Simulation summary

tetragonal TaMoSi2P2 (P4mm); GGA-PBEsol; lowest optical phonon at the zone centre (negative if imaginary): 139.7 cm⁻¹
rhombohedral In4NSb3 (R3m); PET-OMAD-S (machine-learned potential); lowest optical phonon at the zone centre (negative if imaginary): 24.63 cm⁻¹
rhombohedral PtNiGe2Si2 (R-3m), [0001] axis strained uniaxially by +2.4%; HSE; lowest optical phonon at the zone centre (negative if imaginary): 54.15 cm⁻¹
orthorhombic ordered Ge0.5Sn0.5S (Amm2); r2SCAN+rVV10; lowest optical phonon at the zone centre (negative if imaginary): -155.8 cm⁻¹
trigonal ordered GaTe0.5S0.5 (P-3m1), shear strain of +6.75% between the [1-100] and [0001] directions; LDA; lowest optical phonon at the zone centre (negative if imaginary): 12.25 cm⁻¹
rhombohedral CaZn3O4 (R-3m); MACE-MPA-0+D3(BJ) (machine-learned potential); lowest optical phonon at the zone centre (negative if imaginary): 88.41 cm⁻¹
trigonal Ge3S2Te (P-3m1); GGA-PBEsol; lowest optical phonon at the zone centre (negative if imaginary): -110.6 cm⁻¹
In5GaAs2Sb4 (C2); r²SCAN; lowest optical phonon at the zone centre (negative if imaginary): 43.54 cm⁻¹
In3Al2AsSb4 (R3m), +2% biaxial strain in the (10-10) plane; r²SCAN; lowest optical phonon at the zone centre (negative if imaginary): 29.54 cm⁻¹
Fe2O5 (C2/m), on the lattice of Ru2O5; PET-OMat-S (machine-learned potential); lowest optical phonon at the zone centre (negative if imaginary): 136.4 cm⁻¹
cubic potassium hexafluorotantalate (Fm-3m); r²SCAN; lowest optical phonon at the zone centre (negative if imaginary): 15.73 cm⁻¹; mean electronic relative permittivity: 1.684; long-wavelength refractive index (mean over directions): 1.298; birefringence (extraordinary less ordinary index): 0.000
monoclinic Au2Al2Se3S (Pm); PET-MAD-S 1.6+D3(BJ) (machine-learned potential); lowest optical phonon at the zone centre (negative if imaginary): 50.54 cm⁻¹
Ca2SnF8 (C2/m), on the lattice of Sr2SnF8; r²SCAN; lowest optical phonon at the zone centre (negative if imaginary): 86.33 cm⁻¹
RbKScF5 (Pmmm), on the lattice of RbKAlF5; r²SCAN; lowest optical phonon at the zone centre (negative if imaginary): -120.5 cm⁻¹; mean electronic relative permittivity: 2.030; long-wavelength refractive index (mean over directions): 1.425
rhombohedral WAl5 (R32), [1-100] axis strained uniaxially by +1.2%; EAM (force field) (remark: doubtful: it relaxed to a cell whose proportions differ from the given one's by over 8%); lowest optical phonon at the zone centre (negative if imaginary): 67.02 cm⁻¹
SrSWO6 (P3); SevenNet-0 (machine-learned potential); lowest optical phonon at the zone centre (negative if imaginary): 61.94 cm⁻¹